Calculated properties

formula  symmetry  system  theory  result
Si  -  Bi–N complex ($\mathrm{Bi_{Si}}$–$\mathrm{N_{i}}$), charge 0, Cs symmetry, atom: the defect's N, with 3 Si as neighbours  r²SCAN  Einstein frequency along the stiffest axis (all other atoms fixed) 926 cm^-1; middle principal Einstein frequency of the atom with the rest of the lattice held fixed 578 cm^-1; single-atom vibrational frequency in the softest direction with all other atoms frozen 245 cm^-1
4H-SiC  P6$_{3}$mc  O–P complex ($\mathrm{O_{C}}$–$\mathrm{P_{C}}$), 4H polytype, charge +1, C1 symmetry, atom: the defect's O, with 2 Si as neighbours  HSE06 at r2SCAN's lattice  Einstein frequency along the stiffest axis (all other atoms fixed) 790 cm^-1
quartz (SiO$_{2}$)  P3$_{2}$21  F–vacancy complex ($\mathrm{F_{O}}$–$\mathrm{V_{Si}}$), charge 0, C1 symmetry, atom: the defect's O, with 1 O and 1 Si as neighbours  r²SCAN  Einstein frequency along the stiffest axis (all other atoms fixed) 722 cm^-1; middle principal Einstein frequency of the atom with the rest of the lattice held fixed 581 cm^-1; single-atom vibrational frequency in the softest direction with all other atoms frozen 277 cm^-1
monoclinic HfO2  P21/c  Si on Hf's site next to Si on Hf's site, charge 0, C1 symmetry, atom: the defect's Si with the longer distance to its nearest O, with 5 O as neighbours  r²SCAN  Einstein frequency along the stiffest axis (all other atoms fixed) 536 cm^-1; middle principal Einstein frequency of the atom with the rest of the lattice held fixed 492 cm^-1; single-atom vibrational frequency in the softest direction with all other atoms frozen 413 cm^-1
beta-Si$_{3}$N$_{4}$  -  C–C complex ($\mathrm{C_{N}}$–$\mathrm{C_{Si}}$), charge +2, C1 but nearly Cs symmetry, atom: the defect's C with the shorter distance to its nearest N, with 2 N and 1 C as neighbours  r²SCAN  Einstein frequency along the stiffest axis (all other atoms fixed) 1115 cm^-1; middle principal Einstein frequency of the atom with the rest of the lattice held fixed 1071 cm^-1; single-atom vibrational frequency in the softest direction with all other atoms frozen 667 cm^-1